First-principles data

a single Mo adatom on Co(0001) with Zn in a quarter of its top layer | RPBE (remark: the added element's arrangement is assumed) | distance to the nearest Co atom (at the easiest hop's saddle) 2.17 Å | height above the clean surface's outermost atom (at the easiest hop's saddle) 1.53 Å | Bader charge (at the easiest hop's saddle) 0.34 e | magnitude of its Hirshfeld spin moment (at the easiest hop's saddle) 3.00 μB
a single Ru adatom on two layers of pseudomorphic Co on Cu(111) | DFT-PBEsol (remark: the added element's arrangement is assumed) | distance to the nearest Co atom (at the easiest hop's saddle) 2.26 Å | height above the clean surface's outermost atom (at the easiest hop's saddle) 1.71 Å | Bader charge (at the easiest hop's saddle) -0.12 e | magnitude of its Hirshfeld spin moment (at the easiest hop's saddle) 1.87 μB